Computed values

formula, symmetry, case, method, remark, result
dissociation of adsorbed SiCl₃OC(CH₃)(CHC(CH₃)(O)) into adsorbed SiCl₂OC(CH₃)(CHC(CH₃)(O)) and an adsorbed Cl atom on the Co/Si-terminated (110) surface of CoSi₂, -, -, r2SCAN+rVV10//rev-vdW-DF2, the same calculation in rev-vdW-DF2 missed its lab check; DFT didn't follow the whole path, transition-state energy relative to the gas-phase reactant -1.70 eV
gas-phase dissociative ionization e⁻ + Ge(NH2)(dmamp) → Ge(NH2) + dmamp⁺ (rearranged) + 2 e⁻, -, dmamp: 1-dimethylamino-2-methyl-2-propoxo, r2SCAN-D4//ωB97X-D3(BJ), not checked against measurements, "Eth (thermochemical, 0 K) 8.81 eV"
wurtzite AlN, P63mc, "B on Al's site next to Ge on Al's site, charge 0, spin 1/2, about C1 symmetry, nucleus: B with 4 N at 1.58 to 1.69 Å, part of the defect, 3.14 Å from the atom with the most spin", DD-PBE0 on HSE06 geometries, this charge is never the stable one, ¹¹B Fermi contact term A_iso 24.1 MHz; A_dip(¹¹B) (A∥ = A_iso + 2A_dip) 2.76 MHz; nuclear quadrupole coupling constant of ¹¹B -0.44 MHz; Voronoi spin population of the atom 0.022 electrons
reaction HfCpCl3* → HfCl3* + (Cp)* on Si-terminated HfSi(210) (axes b < c < a), -, -, optB88-vdW//rev-vdW-DF2, this method puts whole depositions too far uphill, reaction energy with each species adsorbed separately -0.06 eV